compound	symmetry	method	result
AuCuY2	P21/m, monoclinic	r²SCAN	average volume of yttrium atoms by Bader partitioning 16.9 Å^3; average volume of copper atoms by Bader partitioning 24.6 Å^3; average volume of gold atoms by Bader partitioning 32.6 Å^3
Li6Zn3(BO3)4	P-1	r²SCAN	average volume of lithium atoms by Bader partitioning 3.0 Å^3; average volume of zinc atoms by Bader partitioning 10.8 Å^3; average volume of boron atoms by Bader partitioning 1.6 Å^3; average volume of oxygen atoms by Bader partitioning 16.0 Å^3
Sr3CaNp2N6	C2/m	r²SCAN	average volume of strontium atoms by Bader partitioning 17.4 Å^3; average volume of calcium atoms by Bader partitioning 12.4 Å^3; average volume of neptunium atoms by Bader partitioning 16.9 Å^3; average volume of nitrogen atoms by Bader partitioning 16.5 Å^3
AgBaF6Tl	P312, trigonal	r²SCAN	average volume of thallium atoms by Bader partitioning 15.0 Å^3; average volume of silver atoms by Bader partitioning 20.6 Å^3; average volume of barium atoms by Bader partitioning 27.1 Å^3; average volume of fluorine atoms by Bader partitioning 17.5 Å^3